Simulation summary

With MACE-MPA-0 (machine-learned potential), we obtain for Pb3Sn2SeTe4 [#166] an elastic constant C44 of 31.12 GPa, a Poisson's ratio (Hill average) of 0.276, a longitudinal speed of sound in a polycrystal of 3.008 km/s, a transverse speed of sound in a polycrystal of 1.673 km/s and an elastic Debye temperature of 172.5 K.
Calculations on InAlWO6 [#163] (biaxially strained by +3% in the (0001) plane) with SCAN+rVV10 yield a volume of 11.2 Å³/atom.